NaCsSe3 [Cmc2_1], no spin / r2SCAN+rVV10 / formation energy from the elements: -0.9 eV per atom
CoC4N3 [R-3c] / r²SCAN / formation energy from the elements: 0.6 eV per atom
PtCaGe3 [I4mm] / r²SCAN / formation energy from the elements: -0.6 eV per atom
SrZnBiH [P3m1] / HSE / formation energy from the elements: -0.6 eV per atom
K2RuSbO6 [R-3] / r²SCAN / formation energy from the elements: -1.6 eV per atom
Co2RbGeO6 [P312] / r2SCAN+rVV10 / formation energy from the elements: -1.6 eV per atom
YNiGa2 [Cmcm] / GGA-PBE / formation energy from the elements: -0.7 eV per atom
iron(III) oxyhydroxide (FeO(OH)) [Pmn2_1] / r2SCAN+U / formation energy from the elements: -1.5 eV per atom; vs experimental value: FeO(OH) (phase not stated): formation enthalpy = -545.59 kJ/mol (298 K)